Simulation summary

Crystal  Case  Method  Average bond length between an Al atom in the sixth atomic layer and its host neighbors [Å]  Mean aluminum–host bond length in the ninth atomic layer [Å]  Mean Al–host bond length in the top atomic layer, without that site's Br [Å]
Br-covered Si(001)-2×1  neutral Al atom on Si's site, 2.36 nm² cell  r2SCAN+rVV10  2.42  2.42  2.42